compound	space group	functional	remark	result
YAl2Ga2N5	R3m	DFT (r2SCAN)	without LO-TO splitting	highest optical phonon frequency at Γ 795 cm^-1
YSc2AlN4	Pmmm	SevenNet-0 (machine-learned potential)	-	cell volume per atom 11.7 Å³ per atom